First-principles data

Within r²SCAN, tetragonal AsBaGePd₂ (I4mm) is found to have a volume of 21.5 Å³ per atom.

ruarsite (RuAsS) (P21/c) was studied in HSE06, where its volume equals 15.9 Å³ per atom.

Within r²SCAN, triclinic K₁₆Na₁₆O₄₇SeTe₁₆ (P1) is found to have a volume of 19.1 Å³ per atom.

La2Re2Si2C (C2/m) was studied in r²SCAN, where its volume equals 19.4 Å³ per atom.